DFT results

According to Boltzmann equation in r²SCAN, TiGeO4 [I4_1md, #109] (temperature: 300) has a mean lattice thermal conductivity at 300 K by the Boltzmann equation in r2SCAN of 7.55 W/(m K), a lattice thermal conductivity in r2SCAN at 300 K in the worst direction of 7.00 W/(m K), a ratio of the best direction's lattice thermal conductivity to the worst's at 300 K by the Boltzmann equation in r2SCAN of 1.11, a mean width of the phonons, as a share of their frequency, at 300 K by the Boltzmann equation in r2SCAN of 3.98 % and a share of the lattice thermal conductivity that is tunnelling between modes at 300 K by the Boltzmann equation in r2SCAN of 13.27 %.

At the G0W0 with spin-orbit coupling level, Hg2ReO5 [P-1] shows a calculated band gap of 2.92 eV.

At the r²SCAN+rVV10 level, Na2Pb3S4 [C2/m, #12] shows a volume of 27.1 Å³ per atom.

At the AMSET, without screening, in r²SCAN with spin-orbit coupling level, RbSn [I4_1/acd, #142] (temperature: 600, carriers: holes, doping: 19) shows a mobility of holes at 600 K by AMSET of 4 cm²/(V s), a Seebeck coefficient with 10¹⁹ holes per cm³ at 600 K by AMSET of 349 μV/K and a peak power factor with holes at 600 K by AMSET of 1.1 μW/(cm K²).

According to r²SCAN+rVV10, AgTe2 [Pa-3, #205] has a volume of 28.1 Å³ per atom.

At the an independent-particle absorption spectrum (r²SCAN, shifted to G0W0's gap) level, Sc2HfO5 [Cmcm, #63] (gap: G0W0, wavelength: 355, thickness: 500) shows a calculated height of the onset of absorption above the band gap of 0.07 eV, a refractive index at 355 nm of 1.93 and a birefringence at 355 nm of 0.035.

At the DFT-r2SCAN level, tetragonal W5Si3(100) surface shows a work function of 4.30 eV.

At the r²SCAN, from the optical spectrum level, LaOsGe3 [I4mm, #107] shows a plasma energy of the free electrons of 3.74 eV.

According to DFT-r2SCAN, Ti2ON [R-3m, #166] has an energy of formation of -2.33 eV per atom.

According to r²SCAN+rVV10, Sc2HfSe4 [Cmmm, #65] has a bulk modulus of 71 GPa.

According to r²SCAN, for the best-conducting or the mean polarisation, CoCuAl3 [P3m1] (wavelength: 633, thickness: 10) (remark: above a zero of ε1 at 1.65 eV that is too damped to count) has an energy of the lowest plasmon for the best-conducting or the mean polarisation of 17.04 eV.

According to B3LYP, Cu2Se3 [Fdd2, #43] has a calculated band gap of 0.00 eV.

According to DFT-r2SCAN, GdFeO3-type YTiO3(100) surface has an ionization potential of 3.23 eV.

According to DFT-r2SCAN, LiTiIrAl [F-43m, #216] has an energy of formation of -0.79 eV per atom.

At the DFT-r2SCAN level, FePd4(310) surface [I4/m, #87] shows a work function of 4.74 eV.

According to DFT-HSE06, MgCd2Te3 [Cc] has a calculated least direct gap of 2.08 eV and a calculated band gap with spin-orbit coupling of 1.79 eV.

According to DFT-r2SCAN, TbFe3B2 [P6/mmm, #191] has a shear modulus of 98 GPa and a Young's modulus of 243 GPa.

At the DFT-r2SCAN level, AgCuCdSiTe4(101) surface [I-4, #82] shows a surface energy of 0.36 J/m².

According to DFT-r2SCAN, Pd4Al [I4/m, #87] has an energy of formation of -0.51 eV per atom.

At the r²SCAN+rVV10 level, the (101) facet of gamma-nitrogen (N) shows a surface energy of 0.04 J/m².

According to r²SCAN+rVV10, Rb2CuTaTe4 [Fddd, #70] has a lattice thermal conductivity along a at 300 K by the Boltzmann equation in r2SCAN of 0.71 W/(m K), a lattice thermal conductivity along b at 300 K by the Boltzmann equation in r2SCAN of 0.43 W/(m K), a lattice thermal conductivity along c at 300 K by the Boltzmann equation in r2SCAN of 0.25 W/(m K), a free path beyond which half of the heat is carried at 300 K by the Boltzmann equation in r2SCAN of 11.8 nm, a mean lattice thermal conductivity with one isotope of each element at 300 K by the Boltzmann equation in r2SCAN of 0.47 W/(m K) and a share of the heat-carrying phonons' scattering that is by four-phonon collisions at 300 K by the Boltzmann equation in r2SCAN of 15.7 %.

At the r²SCANh level, InGa7O12 [P-1] shows a calculated band gap of 3.78 eV.

According to DFT-r2SCAN, Cu2ZnSiTe2S2 [C2, #5] has an electronic permittivity by r2SCAN of 8.77.

According to DFT-r2SCAN, C40 NbGe2 has a resistivity at 300 K of a square wire 8 nm wide in r2SCAN, with any correction for spin-orbit coupling of 58.2 μΩ cm, a Drude lifetime of the electrons at 300 K of 7.18 fs, a phonon-limited resistivity at 77 K by Ziman's formula in r2SCAN, with any correction for spin-orbit coupling of 7.36 μΩ cm, a plasma energy in r2SCAN of 3.45 eV, a rise of the phonon-limited resistivity with temperature at 300 K in r2SCAN, with any correction for spin-orbit coupling of 0.372 % per K and a ratio of the highest to the lowest resistivity by direction in r2SCAN, with any correction for spin-orbit coupling of 1.37.

According to r²SCANh, Li2GeN2 [P21/c] has a volume of 9.9 Å³ per atom.

At the Boltzmann equation in the hybrid HSE06 level, LuCuO2 [R-3m, #166] shows a share of the lattice thermal conductivity that is tunnelling between modes at 300 K by the Boltzmann equation in HSE06 of 0.38 %, a ratio of the best direction's lattice thermal conductivity to the worst's at 300 K by the Boltzmann equation in HSE06 of 1.48, a lattice thermal conductivity in its worst direction at 300 K by the Boltzmann equation in HSE06 of 22.40 W/(m K), a mean width of the phonons, as a share of their frequency, at 300 K by the Boltzmann equation in HSE06 of 1.34 % and a mean lattice thermal conductivity in HSE06 at 300 K of 26.0 W/(m K).

At the DFT-r2SCAN level, Ho3Ni6In2 [Im-3m, #229] shows a density of 9.62 g/cm³, an energy above competing phases of 70 meV/atom and a states at Fermi level of 0.63 per eV per atom.

At the r²SCAN+rVV10 level, Cu2SiTe3 [Cc, #9] shows an energy of formation of -0.09 eV per atom.

According to DFT-r2SCAN, Lu3Fe7Co2(02-21) surface [R-3m, #166] has a surface energy of 1.93 J/m².

At the isotropic Eliashberg theory in r²SCAN level, Sc4BS3 [R-3m, #166] (spin-orbit: if heavy) shows a superconducting temperature by isotropic Eliashberg theory in r2SCAN, with any correction for spin-orbit coupling of 12.9 K.

According to HSE06, of the electrons alone, at long wavelengths, Ga2Si2O7 [C2/m, #12] has a birefringence of 0.061 and a refractive index of 1.766.

At the r²SCAN, for the best-conducting or the mean polarisation level, Sc6SbSe5 [C2/m, #12] (remark: above a zero of ε1 at 1.96 eV that is too damped to count) shows an energy of the lowest plasmon for the best-conducting or the mean polarisation of 18.38 eV.